First-principles data

diffusion of the Si self-interstitial along the Σ5 (210)[001] symmetric tilt grain boundary in fluorite NiSi2 | GGA-PBEsol (remark: not checked against measurements; the defect's lowest form includes an antisite, and might come apart) | defect segregation energy, E_seg, from the NiSi₂ bulk to the boundary (negative for attraction): -3.60 eV
diffusion of the Ni self-interstitial along the coincidence interface of Si-terminated NiSi2(111) with Si-terminated 3C-SiC(111), matched at 9:13 surface cells, rotated by 13.9°, SiC strained by 2.9% and 2.9% | r²SCAN (remark: this method missed its lab check; an idealized interface; the defect's lowest form includes an antisite, and might come apart) | defect segregation energy, E_seg, from the NiSi₂ bulk to the boundary (negative for attraction): -1.60 eV